Task: estimate the r2SCAN0 result for In2AlPAs2 (Cm).
Answer: theoretical energy band gap 2.1 eV

Q: What does RS-DDH give for BaPO3 (R3m)?
A: The theoretical energy band gap is 3.7 eV.

Q: What does HSEsol give for In2BiSbSe4 (P2/m) (+0.8% (001) biaxial strain)?
A: The theoretical energy band gap is 0.0 eV.

Q: What does HSE06 give for TiVSi (P4/nmm) (-1% uniaxial strain along [100])?
A: The theoretical energy band gap is 0.0 eV.

Task: estimate the HSE03 result for IrCo2Al2Ga (I4/mmm).
Answer: theoretical energy band gap 0.0 eV

Task: estimate the r2SCAN+SOC result for WTi5N3 (P3m1) (same cell size and shape as WMo5N3).
Answer: theoretical energy band gap 0.0 eV

Task: estimate the HISS result for In2AlN2As (P3m1) (same cell size and shape as In2AlN2P).
Answer: theoretical energy band gap 0.0 eV

Task: estimate the PBEsol result for Co2Ni (P-3m1).
Answer: theoretical energy band gap 0.0 eV

Task: estimate the HSE06 result for GaAl3N2Bi2 (Cmm2).
Answer: theoretical energy band gap 0.0 eV

Q: What does HISS give for Ni2AuAl (P4/mmm)?
A: The theoretical energy band gap is 0.0 eV.

Task: estimate the r2SCAN+SOC result for RhPt5 (C2/m).
Answer: theoretical energy band gap 0.0 eV

Q: What does B3LYP give for Ca2CdSO6 (R-3)?
A: The theoretical energy band gap is 4.1 eV.

Q: What does LDA give for ZnSiN2 (P3m1) (+0.75% [11-20] uniaxial strain)?
A: The theoretical energy band gap is 0.9 eV.

Task: estimate the CAM-B3LYP result for TiOsIn2 (F-43m).
Answer: theoretical energy band gap 2.2 eV

Task: estimate the mBEEF result for Nb2Ru3Sn2 (R3m).
Answer: theoretical energy band gap 0.3 eV

Task: estimate the HSE06 result for ZrNbBi (I4/mmm).
Answer: theoretical energy band gap 0.0 eV

Q: What does LDA give for rock-salt SnSe (Fm-3m)?
A: The theoretical energy band gap is 0.0 eV.
In experiments on SnSe (Pnma), the band gap is 0.9 eV (indirect).

Task: estimate the HSE06 result for Ga2AlAsSb2 (I-4m2) (-3% uniaxial strain along [110]).
Answer: theoretical energy band gap 0.0 eV

Task: estimate the HSE06 result for HfTi4ZrN6 (P4/mmm).
Answer: theoretical energy band gap 0.0 eV

Task: estimate the HISS result for orthorhombic Bi2SiO5 (Cmc21) (-0.5% (100) biaxial strain).
Answer: theoretical energy band gap 4.7 eV

Q: What does r2SCAN+rVV10 give for MoAl (Cm) (same cell size and shape as VAl)?
A: The theoretical energy band gap is 0.0 eV.

Task: estimate the HISS result for Sn3GeO8 (Immm).
Answer: theoretical energy band gap 4.1 eV

Q: What does WC give for Al4N2PAs (P3m1)?
A: The theoretical energy band gap is 0.0 eV.

Task: estimate the HSE06 result for Ra2SrS3 (Immm).
Answer: theoretical energy band gap 3.3 eV